DFT results

Calculations on GeMnNSc6 [F-43m] with r2SCAN (remark: doubtful: it includes the strain energy of another functional's geometry) yield a ΔEf of -0.70 eV per atom. With PBEsol, we obtain for FeSi5 [I4/mcm] a ΔEf of -0.09 eV per atom. With HSE06, we obtain for BaMg2Pd [Cmcm] (remark: doubtful: it includes the strain energy of another functional's geometry) a ΔEf of -0.51 eV per atom. With PBEsol, we obtain for O12Si2Y5 [C2/m] a ΔEf of -3.35 eV per atom. With LDA, we obtain for O8PtS2 [C2/m] (remark: doubtful: it includes the strain energy of another functional's geometry) a ΔEf of -1.30 eV per atom. With r2SCAN, we obtain for Fe2Ni4Pt [Imm2] a ΔEf of -0.11 eV per atom. Calculations on KNbO6Sc2 [R3] with MS2 (remark: doubtful: it includes the strain energy of another functional's geometry) yield a ΔEf of -3.04 eV per atom. Calculations on CuGaSeTe [R3m] with PET-OMat-S (machine-learned potential) yield a ΔEf of -0.29 eV per atom. With PBEsol, we obtain for Ba5La2Sn8Sr [I4/mmm] a ΔEf of -0.65 eV per atom. With r2SCAN, we obtain for Sr5Se4Te [I4/m] a ΔEf of -2.29 eV per atom. Calculations on Co4Ge3Si3Zr6 [Amm2] with HSE06 (remark: doubtful: it includes the strain energy of another functional's geometry) yield a ΔEf of -0.71 eV per atom. With PBEsol, we obtain for Ni5AgP [P4/mmm] a ΔEf of -0.15 eV per atom. With PET-OMat-S (machine-learned potential), we obtain for Lu2Cu2S5 [P42/m] a ΔEf of -1.06 eV per atom. Calculations on AuCl6Cs2Rh [Fm-3m] with r2SCAN yield a ΔEf of -1.29 eV per atom. With r2SCAN, we obtain for MnNi8Pt2 [C2/m] a ΔEf of -0.12 eV per atom. With HSE06, we obtain for InMg2Pt2Zn [P-4m2] a ΔEf of -0.61 eV per atom.